Computed values

crystal  space group  system  method  result  experiment
SrAl2H2  P-3m1  -  DFT-r2SCAN  calculated band gap 0.00 eV  -
TaScP2  No. 166  -  DFT-r2SCAN  softest optical mode frequency at q = 0 (negative if unstable) 127.2 cm-1  -
Ni2LaAs2  No. 164  -  DFT-r2SCAN  phonon-limited in-plane resistivity ρab at 300 K 24.16 μΩ-cm; c-axis resistivity due to electron-phonon scattering at 300 K 28.87 μΩ-cm; total EPC strength λ 0.357; electron mean free path λ (300 K) 6.387 nm  -
Zn2GeSiN4  No. 121  [001] axis strained uniaxially by -2%  DFT-r2SCAN  energy relative to the unstrained structure 2.805 meV atom⁻¹; applied uniaxial stress (σ > 0 for tension) -4.045 GPa  -
zinc-blende SiGe  -  [110] axis strained uniaxially by +0.75%  MS2  calculated band gap 0.89 eV  Si0.5Ge0.5 (alloy, amorphous): optical gap 1.45 eV (film, hydrogenated a-Si,Ge:H, about 50 at.% Ge, glow discharge, Tauc plot)
Al5GaP5As  No. 8  P = 2 GPa  DFT-r2SCAN  low-frequency dielectric constant 9.8  -
Nb6Mo3W  Amm2  -  PET-OMAD-S (machine-learned potential)  transverse sound velocity vt of the polycrystalline aggregate 2.303 km/s; Debye temperature from elastic constants 303.0 K  -
Sn3Ge8Si  No. 156  sheared by +6.75% between the [11-20] and [0001] axes  optB88-vdW  energy relative to the unstrained structure 10.47 meV atom⁻¹; tangential stress 1.798 GPa  -